Calculated properties

## Sr₂BiNbO₆ (P4/mmm)
PBEsol results
crystal density: 6.336 g cm⁻³
⟨dNN⟩: 2.219 angstrom
cell parameter a: 4.227 angstrom
length of lattice vector c: 8.406 angstrom
mean distance d_avg of the 6 nearest atoms from the Bi site: 2.174 angstrom

## ZrSnSe₄ (P3̄m1)
PBE+D3(BJ) results
crystal density: 5.815 g cm⁻³
⟨dNN⟩: 2.706 angstrom
cell parameter a: 3.786 angstrom
length of lattice vector c: 12.09 angstrom
mean distance d_avg of the 6 nearest atoms from the Zr site: 2.697 angstrom

## SnOS (P3m1)
rev-vdW-DF2 results
crystal density: 5.150 g cm⁻³
⟨dNN⟩: 2.310 angstrom
cell parameter a: 3.458 angstrom
length of lattice vector c: 5.193 angstrom
mean distance d_avg of the 6 nearest atoms from the Sn site: 2.362 angstrom
measured: SnOS (phase not stated): density = 5.31 g/cm³ (experimental, not X-ray)

## NaAgNb₂O₆ (R3)
r2SCAN results
crystal density: 5.649 g cm⁻³
⟨dNN⟩: 1.995 angstrom
cell parameter a: 5.515 angstrom
length of lattice vector c: 13.82 angstrom
mean distance d_avg of the 6 nearest atoms from the Ag site: 2.557 angstrom

## MgGeO₂ (P4mm)
rev-vdW-DF2 results
crystal density: 3.445 g cm⁻³
⟨dNN⟩: 2.001 angstrom
cell parameter a: 3.774 angstrom
length of lattice vector c: 4.363 angstrom
mean distance d_avg of the 4 nearest atoms from the Ge site: 2.099 angstrom

## Ca₂ScNbO₆ (P4/mmm)
PBEsol results
crystal density: 4.101 g cm⁻³
⟨dNN⟩: 2.096 angstrom
cell parameter a: 3.983 angstrom
length of lattice vector c: 8.017 angstrom
mean distance d_avg of the 12 nearest atoms from the Ca site: 2.837 angstrom

## CdSn₂O₅ (Cmcm)
PBE results
crystal density: 6.062 g cm⁻³
⟨dNN⟩: 2.080 angstrom
cell parameter a: 3.986 angstrom
b: 10.88 angstrom
length of lattice vector c: 10.86 angstrom
mean distance d_avg of the 6 nearest atoms from the Cd site: 2.331 angstrom

## tetragonal BiOBr (P4/nmm)
PBE+D3(BJ) results
crystal density: 8.058 g cm⁻³
⟨dNN⟩: 2.620 angstrom
cell parameter a: 3.936 angstrom
length of lattice vector c: 8.109 angstrom
mean distance d_avg of the 18 nearest atoms from the Br site: 3.625 angstrom
measured: density = 8.082 g/cm³ (tetragonal, 288 K), a = 3.92, c = 8.09 Å (PbFCl type)

## La₂CH₂ (I4̄m2)
r2SCAN results
crystal density: 3.680 g cm⁻³
⟨dNN⟩: 2.411 angstrom
cell parameter a: 4.298 angstrom
length of lattice vector c: 14.26 angstrom
mean distance d_avg of the 5 nearest atoms from the La site: 2.438 angstrom

## ZrSi₃C₂Ge₂ (P3m1)
r2SCAN+rVV10 results
crystal density: 4.751 g cm⁻³
⟨dNN⟩: 2.107 angstrom
cell parameter a: 3.213 angstrom
length of lattice vector c: 13.48 angstrom
average distance from the Zr site to its first coordination shell: 2.254 angstrom

## Mn3Fe3Pb2 (P-6m2)
PBEsol results
crystal density: 11.03 g cm⁻³
⟨dNN⟩: 2.504 angstrom
cell parameter a: 5.549 angstrom
length of lattice vector c: 4.216 angstrom
mean distance d_avg of the 12 nearest atoms from the Pb site: 2.781 angstrom

## HfSnS4 (P-4m2)
PBEsol results
crystal density: 5.651 g cm⁻³
⟨dNN⟩: 2.501 angstrom
cell parameter a: 4.328 angstrom
length of lattice vector c: 6.673 angstrom
mean distance d_avg of the 4 nearest atoms from the Sn site: 2.538 angstrom

## CuSn₃O₄ (P4mm)
rev-vdW-DF2 results
crystal density: 5.996 g cm⁻³
⟨dNN⟩: 2.136 angstrom
cell parameter a: 3.844 angstrom
length of lattice vector c: 9.066 angstrom
mean distance d_avg of the 4 nearest atoms from the Cu site: 1.955 angstrom

## SnSi7 (R3)
PBE results
crystal density: 3.287 g cm⁻³
⟨dNN⟩: 2.388 angstrom
cell parameter a: 9.735 angstrom
length of lattice vector c: 5.823 angstrom
mean distance d_avg of the 4 nearest atoms from the Sn site: 2.628 angstrom

## BaCo₂Bi₂O (P4/mmm)
PBE results
crystal density: 8.396 g cm⁻³
⟨dNN⟩: 2.527 angstrom
cell parameter a: 3.833 angstrom
length of lattice vector c: 9.279 angstrom
mean distance d_avg of the 2 nearest atoms from the Co site: 1.916 angstrom

## In₂AlAs₃ (P3m1)
PBEsol results
crystal density: 5.054 g cm⁻³
⟨dNN⟩: 2.542 angstrom
cell parameter a: 4.208 angstrom
length of lattice vector c: 10.31 angstrom
mean distance d_avg of the 4 nearest atoms from the As site: 2.579 angstrom